First-principles data

At the HSEsol level, MgTiPdIn (space group P4mm, No. 99) (on the lattice of MgTiCuIn) shows a density of states within about 0.2 eV of the Fermi level of 0.506 states/eV per atom and a mean Fermi velocity of 4.955 10⁵ m/s.
At the r2SCAN level, Nb3Ti4Mo (space group P4/mmm, No. 123) shows a density of states within about 0.2 eV of the Fermi level of 1.722 states/eV per atom.